Calculated properties

| Formula | Symmetry | Functional | Hole conductivity effective mass (directional harmonic mean) [m_0] |
|---|---|---|---|
| Si2CSn | Fmm2 | mBJ | 0.301 |